DFT-HSE06 predicts that Co₃PdGeSi₃ (R3, no. 146) has an E_f of -0.2 eV per atom.

r2SCAN+SOC gives HfPt₈ (I4/mmm, no. 139) an E_f of -0.5 eV per atom.

DFT-PBEsol gives Li₃Au (Fm3̄m, no. 225) an E_f of -0.4 eV per atom.

DFT-PBEsol predicts that SrRh₂Zn (R3̄m, no. 166) has an E_f of -0.2 eV per atom.

rVV10 predicts that W₂Mo₂Te₃S₃Se₂ (Pm, no. 6) (remark: doubtful: it relaxed to a cell whose proportions differ from the given one's by over 8%) has an E_f of -0.5 eV per atom.

DFT-PBEsol gives Ga₂TeSe (R3̄m, no. 166) an E_f of -0.3 eV per atom.

DFT-PBEsol gives W2IrRu (Cmmm) an E_f of -0.1 eV per atom.

DFT-HSE06 predicts that MgRuCoSi (F4̄3m, no. 216) (remark: doubtful: it includes the strain energy of another functional's geometry) has an E_f of -0.3 eV per atom.

DFT-HSE06 gives SbRh₃ (Pm3̄m, no. 221) (remark: doubtful: it includes the strain energy of another functional's geometry) an E_f of -0.5 eV per atom.

PET-OMAD-S (machine-learned potential) gives RbLiCu₂Br₄ (I222, no. 23) an E_f of -1.0 eV per atom.

BEEF-vdW gives BaY₃ (P4/mmm, no. 123) an E_f of 0.2 eV per atom.

DFT-HSE06 gives RuCuZnSn (F4̄3m, no. 216) an E_f of 0.0 eV per atom.